Within r2SCAN+rVV10, Cl₆PtRb₂ in Fm-3m is found to have a magnetic moment of 0.0 Bohr magnetons per atom.
half-Heusler TaIrGe was studied in PBE, where its magnetic moment equals 0.0 Bohr magnetons per atom.
TaGeSb in P4/nmm was studied in r²SCAN, where its magnetic moment equals 0.0 Bohr magnetons per atom.
Within r2SCAN+rVV10, AlGaK₂Si₂ in P-6m2 is found to have a magnetic moment of 0.0 Bohr magnetons per atom.
Na<sub>4</sub>Sn<sub>3</sub>O<sub>8</sub> in P4<sub>1</sub>32 was studied in r²SCAN, where its magnetic moment equals 0.0 Bohr magnetons per atom.
MgNiB in Pnma was studied in PBEsol, where its magnetic moment equals 0.0 Bohr magnetons per atom.
Within PBEsol, Tc2AlB2 in P4/mbm is found to have a magnetic moment of 0.0 Bohr magnetons per atom.
Within PBE, Ba<sub>3</sub>CrN<sub>3</sub> in P6<sub>3</sub>/m is found to have a magnetic moment of 0.0 Bohr magnetons per atom.
Within r²SCAN, Sc<sub>2</sub>Au in Pnma is found to have a magnetic moment of 0.0 Bohr magnetons per atom.
MgGa<sub>3</sub> in I4/mmm was studied in r²SCAN, where its magnetic moment equals 0.0 Bohr magnetons per atom.
Within r²SCAN, rhabdophane-type NdPO<sub>4</sub> (remark: 4f moments left out) is found to have a magnetic moment of 0.0 Bohr magnetons per atom.
Ag<sub>2</sub>FeGaTe<sub>4</sub> in P-4m2 was studied in r2SCAN+rVV10, where its magnetic moment equals 0.0 Bohr magnetons per atom.
YThB<sub>2</sub>N<sub>2</sub> in Pmma was studied in r²SCAN, where its magnetic moment equals 0.0 Bohr magnetons per atom.
Within r2SCAN+rVV10, In<sub>3</sub>P<sub>2</sub>SBr in Pmn2<sub>1</sub> is found to have a magnetic moment of 0.0 Bohr magnetons per atom.
Within r²SCAN, Cd2Pb3 in I4/mmm is found to have a magnetic moment of 0.0 Bohr magnetons per atom.
Nb<sub>3</sub>Re<sub>3</sub>Si<sub>2</sub>B in P-62m was studied in r²SCAN, where its magnetic moment equals 0.0 Bohr magnetons per atom.